LDA gives Cr6Cu2CN in Fm-3m (+3.6% biaxial strain in the (111) plane) a density of states within about 0.2 eV of the Fermi energy of 1.335 states/eV per atom.